1. gaseous B(iPr)Cl2, name: dichloro(isopropyl)borane: ωB97M-V//ωB97X-D3(BJ) B 2p share of the extra electron's orbital in the relaxed anion 53 %, Cl 3p share of the extra electron's orbital in the relaxed anion 17 %, B 2s share of the extra electron's orbital in the relaxed anion 12 %, share of the extra electron's orbital in the relaxed anion that lies outside the free atoms' occupied shells 11 %, root-mean-square radius of the extra electron's orbital in the relaxed anion 1.9 Å
2. gaseous BH2(CF3), name: (trifluoromethyl)borane: ωB97M-V//ωB97X-D3(BJ) B 2p share of the extra electron's orbital in the relaxed anion 84 %, C 2p share of the extra electron's orbital in the relaxed anion 5 %, F 2p share of the extra electron's orbital in the relaxed anion 5 %, root-mean-square radius of the extra electron's orbital in the relaxed anion 1.8 Å